Computed values

r2SCAN on HSE06 geometries predicts that a native O interstitial paired with substitutional Hf on the In site in IGZO (P2/m) (Ga and Zn ordered in rows, charge +2, spin 1/2, on the In site with 6 O at a mean 2.19 Å, about Cs symmetry, nucleus: In with 6 O at 2.09 to 2.27 Å, 2.98 Å from the atom with the most spin, mean of 2 alike) (remark: the isotropic part lacks core polarization) has an isotropic ¹¹⁵In hyperfine coupling a of -57.3 MHz and an axial ¹¹⁵In hyperfine coupling b (A∥ = a + 2b) of 6.48 MHz.

r2SCAN+rVV10 gives the etch step (*O)3SiH + HF(g) → (*O)2SiHF + *OH (HF breaking the Si-O back bond) on α-cristobalite SiO2(101) with 4.9 Si-H per nm² (periodic slab with a lateral area of 1.63 nm²) a highest occupied level of the slab (before the step, relative to vacuum) of -8.13 eV, a lowest unoccupied level of the slab (before the step, relative to vacuum) of -0.74 eV and a change in the cell's outward dipole (at the transition state, from the surface before the step) of -0.17 e Å.

r2SCAN on r2SCAN+rVV10 geometries predicts that a C atom (in C3H9Si; bonded to 3 H and Si; C-Si 1.87 Å) of reacted SiMe3Cl (split into C3H9Si (on O) and Cl (on Hf)) on fluorinated (001) surface of monoclinic HfO2 with a bridging F coverage of 7.6 nm⁻² (adsorbate coverage of 0.95 per nm²) (remark: one of several forms of this termination; the surface is metastable, as it has a lower form; other products may be lower) has a Bader charge of C (ground state) of -0.72 e, a Bader charge of C (with the core hole, counting its charge) of -1.40 e and an adsorbate's gain of Bader electrons with the core hole (which overstates the charge transfer) of 0.12.

harmonic transition-state theory on RPBE//rev-vdW-DF2 predicts that the reaction Ru(tmm)(CO)3* → Ru(tmm)(CO)2* + CO* on Ru(0001) precovered with 10.1 O per nm² (1.59 nm² cell, tmm: trimethylenemethane) (remark: may be too fast, as any rise to the separated fragments isn't counted) has a log10 of the reaction probability per collision from the gas (300 °C, if the layer doesn't block it) of -19.6.